Calculated properties

TASK run on C_i near the a-Al₂O₃/a-InGaZn₄O₇ interface, 1.8 Å from interface 1 on the a-InGaZn₄O₇ side, q = +4: 3 O neighbours, q = 0: 1 O + 2 Zn neighbours (remark: one site in one model; a metastable level in HSE06; the glass itself may hold the carrier; the same calculation in HSE06 missed its lab check) finished: E_t − E_v (+1/0), a-InGaZn₄O₇ = 2.24 eV